[harmonic transition-state theory on r2SCAN+rVV10//rev-vdW-DF2] the reaction CH3CH2NHCH3* → CH3CHNHCH3* + H* on Rh(111) (remark: the same calculation in rev-vdW-DF2 missed its lab check on barriers; the slab's lower magnetic state isn't used): log10(k_f/s⁻¹) at 200 °C = 7.4, log10(k_f/s⁻¹) at 300 °C = 8.3, log10(k_f/s⁻¹) at 400 °C = 9.0, log10 of the reverse reaction rate per site in s⁻¹ at unit coverages and 300 °C = 5.1, log10 of the probability of reaction per surface impingement from the gas at 300 °C = 0.0
[HSE06] beta-Si3N4 (P63/m), C on N's site next to C on N's site, charge -1, spin 1/2, on the N site with 3 Si at a mean 1.73 Å and the N site with 3 Si at a mean 1.73 Å, about C3h symmetry, nucleus: N with 3 Si at 1.73 to 1.76 Å, 2.94 Å from the atom with the most spin, mean of 6 alike (remark: this charge is never the stable one): integrated p spin density inside the atomic PAW sphere = 0.004 electrons
[HSE06 + Boltzmann transport with a constant relaxation time] La5Pb3As (P63/mcm), r2SCAN structure (remark: the same calculation in r2SCAN missed its lab check on Hall coefficients for a constant mean free path; its Fermi surface is small, so slight doping could change this greatly; this method found a gap on its coarse mesh, which may be false; the mean Hall coefficient's sign depends on the scattering that is assumed): 295 K ordinary Hall coeff. (low field, B along a, − for electrons, + for holes) = 357 ×10⁻¹⁰ m³/C, 295 K low-field ordinary Hall coefficient (B along c, electrons negative, holes positive) = -205 ×10⁻¹⁰ m³/C, directional mean of the ordinary Hall coefficient for ω_cτ ≪ 1 at 295 K (R_H < 0 for electrons) = 170 ×10⁻¹⁰ m³/C
[B3LYP-D4/C-PCM] the first transition state in the aqueous cleavage of the Si-Si bond of Si(SiH3)2(OH)-SiH3 (a cluster model of silicon) by F⁻, 3 further explicit waters, etchant at 1 mol/L, associative path; at this point: Si-F forms: silicon–silicon separation along the bond to the leaving group = 2.390 angstrom, imaginary frequency magnitude = 99 cm^-1, forming Si–F bond distance = 2.135 angstrom, ∠(forming bond, bond to LG) = 177 °